Simulation summary

Task: estimate the DFT-r2SCAN result for an O atom (neighbours In at 2.06 Å (which has 4 O), In at 2.12 Å (5 O), In at 2.15 Å (6 O); 2.56 Å from the defect) at an O vacancy with one H 2.3 Å away (charge 0; as H on metal; the missing O was bonded to 3 In; the metals nearest to the vacant site are In at 1.9 Å, In at 2.1 Å, In at 2.2 Å, In at 2.9 Å and In at 3.3 Å) in In-Zn-O in the amorphous phase (In:Zn at. ratio 5:1) (remark: a learned potential made the glass; it may ionize in a larger cell; this form is never the stable one in HSE06).
Answer: s-projected atomic spin population (PAW sphere) 0.007 electrons and l = 1 projected spin population in the atom's PAW augmentation sphere 0.079 electrons

Q: What does DFT-r2SCAN give for HfO2 in the tetragonal P42/nmc structure with Lu replacing 6.25% of the cations, charge-balanced by vacancies on 1.56% of the O sites (in-plane cell vectors of the polar phase's (001) plane scaled by -2% biaxial strain, own orientation of lowest energy, one special quasi-random Hf30Lu2O63 cell) (remark: not checked against measurements)?
A: The ⟨ε_∞⟩ is 4.71.